* rutile MgF2 in P42/mnm, No. 136: GGA-PBE directional harmonic mean hole mass ⟨1/mh*⟩⁻¹ 3.073 m_0